Calculated properties

| formula | case | functional | remark | result |
|---|---|---|---|---|
| α-cristobalite SiO2(101) surface with a single-silanol density of 4.9 nm⁻² | reaction O-Hf(NEtMe)3* + H2 → O-HfH(NEtMe)2* + HNEtMe (co-reactant's ligand exchange; following O-H* + Hf(NEtMe)4 → O-Hf(NEtMe)3* + HNEtMe; the grafted Hf is bonded to one O and one OH of the surface), surface cell area 1.63 nm² | r²SCAN+rVV10 | - | qB(reacting Hf, TS) 2.48 e; qB(reacting N, TS) -1.18 e |
| non-crystalline HfO2 with 6.7 surface OH groups per square nanometer | reaction C3H9OSi* + H* → C3H10OSi at a full inhibitor layer of hexamethyldisilazane (bound by SiMe3(NHSiMe3) + H* → SiC3H9* + SiC3H11N; 2.5 per nm²), 1.19 nm² surface unit cell | r²SCAN+rVV10 | one patch of a glass that a learned potential made | QTAIM charge of the reacting Hf atom at the transition state 2.73 e; QTAIM charge of the reacting H atom at the transition state 0.64 e |